At the r2SCAN+rVV10 level, an O atom (in Cl3HMoO2; bonded to H, O and Mo; donating an H bond to O) of the adsorbed product of the step O-MoCl4* + H2O2 → O-MoCl3(OOH)* + HCl (earlier: MoCl5 binds at O-H and loses Cl as HCl) on α-cristobalite SiO2(101) with 4.9 single silanols per nm² (coverage 0.61 per nm²) (remark: the product may have lower forms) shows a bond length O-H of 1.01 Å, a bond length O-O of 1.44 Å, a bond length O-Mo of 2.18 Å, a hydrogen-bond length from H to its acceptor (donated to O) of 1.71 Å and a height above the adsorbate-free surface's top heavy atom of 0.9 Å. At the r2SCAN+rVV10 level, an O atom (bonded to H and C; donating an H bond to O) of intact adsorbed hexafluoroacetylacetone (enol) on amorphous Al2O3 surface with F at an areal density of 7.2 atoms/nm² (surface concentration Γ = 0.90 nm⁻²) (remark: one small patch, and a learned potential made the glass; the surface is metastable, as it has a lower form) shows a bond length O-H of 1.01 Å, a bond length O-C of 1.28 Å, a hydrogen-bond length from H to its acceptor (donated to O) of 1.66 Å and a height above the adsorbate-free surface's top heavy atom of -0.1 Å.